First-principles data

Formula	Case	Method	Remark	Shortest bond length Ru-Al [Å]	Longest bond length Ru-Al [Å]	Shortest bond length Ru-Ru [Å]	Longest bond length Ru-Ru [Å]	Bond length Ru-C (to the adsorbate) [Å]	Bond length Ru-O (to the adsorbate) [Å]
bare RuAl(110) surface	surface Ru atom (bonded to 6 Al and 4 Ru, and to C and O of the adsorbate; 0.1 Å above the adsorbate-free surface's top heavy atom; one of 2 alike) beside intact adsorbed Co(CO)3(NO), surface concentration Γ = 1.00 nm⁻²	r2SCAN+rVV10	at best metastable, as a reacted form is lower	2.51	2.65	2.92	3.09	2.22	2.30